Simulation summary

isolated Ti adatom at the A step of stepped Pt(111) (square microfacet) by r2SCAN+rVV10 (remark: the slab's magnetism may be an artefact) -> step attachment energy at the ascending step edge, relative to the terrace (negative if bound to the step) -1.221 eV
reaction Cu(hfac)(vtms)(g) + 2 Al(C2H5)3(g) → CuAl(s) + Al(C2H5)2(hfac)(g) + vtms(g) + 2 C2H4(g) + 2 C2H6(g), hfac: hexafluoroacetylacetonate, vtms: vinyltrimethylsilane, SiC5H12 by r2SCAN+rVV10//rev-vdW-DF2 (remark: this method missed its lab check, putting depositions too far uphill) -> electronic energy of reaction -2.23 eV, reaction free energy at 200 °C with each gas at 1 bar -4.09 eV, reaction free energy at 300 °C with each gas at 1 bar -4.46 eV, reaction free energy at 400 °C with each gas at 1 bar -4.81 eV
hydroxylated α-cristobalite SiO₂(101) (single silanols, 4.9 OH/nm²), band of the skeletal bend at Mo bonded to three N and O (mixed with the Mo-N stretch of N bonded to C and Mo; skeletal bend at C bonded to three C and N; the higher in wavenumber of 2 such; one mode per cell) at the reacting site after the step O-H* + Mo(NtBu)2(NMe2)2 → O-Mo(NtBu)2(NMe2)* + HNMe2, cell area 1.6 nm² by rev-vdW-DF2 (remark: such values missed their lab check in r2SCAN+rVV10; the product may have lower forms) -> harmonic vibrational frequency 624 cm⁻¹
4H-silicon carbide (P6₃mc, #186), C antisite on the Si site complexed with vanadium on the Si site, 4H polytype, charge +1, on the Si site with 4 C at 1.88 to 1.89 Å and the Si site with 4 C at 1.89 to 1.90 Å, atom: C with 4 C at 1.66 to 1.67 Å, part of the defect by PBEsol ΔSCF on r2SCAN geometries (remark: such values missed their lab check) -> ΔEB(C 1s) relative to the perfect-crystal C site average 3.63 eV
free-standing ZnO (100) thin film of 6 cation layers (body-centred tetragonal, P42/mnm), Miller indices referred to a 5.5 × 5.5 × 3.3 Å cell, 2×1 surface cell, 4 H₂O adsorbed per 36 Å² cell on each surface by r2SCAN+rVV10 (remark: not checked against measurements; some molecules are loosely bound and turn easily; sensitive to the arrangement of H) -> absolute vacuum-level difference between the two surfaces 0.00 eV, ionization potential change ΔI compared with the bare slab (bulk valence band top to vacuum level, both faces averaged) -0.23 eV
α-quartz germania (P3₁21, #152), Mg on the Ge site (Mg_Ge), charge +2, spin 2, about C1 symmetry, nucleus: Ge with 4 O at 1.72 to 1.82 Å, 4.24 Å from the atom with the most spin by DD-PBE0 on HSE06 geometries (remark: a lower, rearranged state exists; the ground state is unsure; the isotropic part lacks core polarization) -> isotropic component of the germanium-73 hyperfine tensor 4.19 MHz, uniaxial part (A∥ − A_iso)/2 of the Ge-73 hyperfine tensor 0.11 MHz
c-indium(III) oxide, Te on the O site (Te_O), total magnetization (μB): 1 for q = +3, 0 for q = +2, metastable minimum for q = +2 by r²SCAN (remark: it has rearranged away from the named sites; one charge is never the lowest (negative U); such values missed their lab check) -> structural relaxation energy of the q = +3 state from the atomic positions of the q = +2 state 0.95 eV, mean number of phonons emitted (Huang–Rhys factor) on relaxing in charge state +3 from the charge +2 geometry 39, effective vibrational quantum ħΩ at charge +3 along the generalized coordinate Q between charge states +3 and +2 20 meV, effective vibrational quantum ħΩ at charge +2 along the generalized coordinate Q between charge states +3 and +2 17 meV
β-gallium(III) oxide (C2/m, #12), S–Li complex (S_O–Liᵢ), charge +1, on the O site with 3 Ga at 1.84 to 1.94 Å, atom: S with 3 Ga at 2.17 to 2.29 Å and 1 O at 2.81 Å, part of the defect by PBEsol ΔSCF on r2SCAN geometries (remark: such values missed their lab check, which had only other elements) -> S 2p BE shift referenced to the sulfur-on-oxygen defect with charge 0 0.34 eV
a bilayer of α-In2Se3-type Al2Te3 (fourfold side down) on α-In2Se3-type Al2Te3 (fourfold side up) in AcBbA BcCaB stacking, sites lettered from the bottom, anions in capitals by LDA (remark: not checked against measurements) -> VB edge position relative to E_vac on the upper side -5.694 eV, conduction band edge Ec relative to the vacuum level on the upper side -5.041 eV
the aqueous equilibrium [WO4]²⁻ + C7H6O3 ⇌ [WO2(C7H4O3)(OH)2]²⁻, ligand, in any protonation state: salicylate by PBE0-D3(BJ)/SMD//B3LYP-D4 with no outer waters (remark: not checked against measurements, and ωB97M-V/SMD's mean absolute error on binding constants is 9.3 log units) -> base-10 logarithm of the equilibrium constant at 25 °C 2.4
OH on CN/Ir(111) at a precoverage of 6.8 CN/nm², surface cell area 1.03 nm² by rev-vdW-DF2 (remark: this method missed its lab check on clean surfaces; the layer rearranges into a higher form than its reference, and a lower one may exist; the search may have missed a lower arrangement of the layer) -> formation energy referenced to gas-phase H₂O and H₂ 0.40 eV, adsorption energy difference from the bare surface (positive if weaker) 0.20 eV
the transition state of the gas-phase protolysis Ru(dmpd)2 + N2H4 → Ru(NH2NH)(dmpd) + Hdmpd, singlet path; Hdmpd: 2,4-dimethyl-1,3-pentadiene, dmpd: 2,4-dimethylpentadienyl by ωB97X-D3(BJ) -> breaking Ru–C bond length 2.13 Å, Mayer bond order of the scissile ruthenium–carbon bond 1.85, breaking H–N bond length 1.44 Å, Mayer bond order of the scissile hydrogen–nitrogen bond 0.31, forming Ru–N bond length 2.05 Å, Mayer's bond order for the nascent ruthenium-nitrogen bond 0.70
pristine (0001) surface of hexagonal La₂O₃, ordered monolayer of the sulfonic acid C4H10O3S (R-SO3H → RSO3* + H*, R = butyl, H* on a surface anion), 2.99 molecules/nm², 2 per cell by rev-vdW-DF2 (remark: includes a rearrangement of the surface) -> n(gauche) for the tail bonds 0 per cell, mean molecule–substrate bond count 4.5 per molecule, average O(molecule)–La(surface) bond distance 2.82 Å
Ba/W co-substituted Pca2₁ Hf₀.₅Zr₀.₅O₂ (Ba on 3.12% of cation sites, W on 3.12% of cation sites), fully relaxed, single Hf₁₅Zr₁₅BaWO₆₄ SQS by r2SCAN+rVV10 -> ⟨ε^S⟩, static relative permittivity 25.1, low-frequency dielectric constant along [100], the long axis, at constant strain 21.6, static dielectric constant along b at fixed strain 27.4, ε33^S (static, polar axis c) 26.2
underdense amorphous InGaZnO₄ of density 4.75 g/cm³, O atom (of those within 4 Å) whose 1s level changes most at an O vacancy (charge 0) by r2SCAN with half a core hole (remark: such values missed their lab check; a learned potential made the glass; some sites aren't minima in HSE06; some sites include a lasting rearrangement of the glass) -> O K-edge onset for O bonded to 1 In + 1 Ga + 1 Zn (σ = 0.25 Mb, 1 eV broadening, calibrated to expt. ZnO peak, avg. of 6 sites) 531.08 eV, O K-edge XAS centroid (528–548 eV, 1 eV broadening, calibrated to the measured ZnO peak, averaged over 32 sites) 538.60 eV, O K-edge absorption centroid (528–548 eV, 1 eV broadening, calibrated to the measured ZnO peak, minimum over 32 sites) 538.07 eV, O K-edge XANES centroid energy (max. of 32 sites, range 528–548 eV, broadening 1 eV, calibrated to the expt. ZnO peak) 539.23 eV, 1σ width of the distribution of O K-edge spectral centroids over 32 absorbing sites 0.26 eV, normalized first moment of the O K-edge XAS (528 to 548 eV, 1 eV broadening, aligned to the measured ZnO peak), averaged across the 5 sites with bonds to 2 In and 1 Ga 538.75 eV
amorphous HfO₂ (bare surface), recoil ejection of O from the surface, O knocked outward at 0° to the surface normal, starting 1.21 Å below the highest atom, 3 O-Hf bonds to the substrate, 1.19 nm² supercell at 0 K by r2SCAN molecular dynamics (remark: not checked against measurements; a weaker kick sends it skimming sideways, and might free it in the end; a learned potential made the glass; from the kinematics of one elastic head-on hit from behind, so not a sputtering threshold) -> minimum incident He ion energy to reach the recoil threshold 16.9 eV, minimum incident Ne ion energy to reach the recoil threshold 11.0 eV, minimum incident Ar ion energy to reach the recoil threshold 13.3 eV, minimum incident Kr ion energy to reach the recoil threshold 20.1 eV, minimum incident Xe ion energy to reach the recoil threshold 28.0 eV, minimum electron kinetic energy needed to reach the recoil threshold 73.7 keV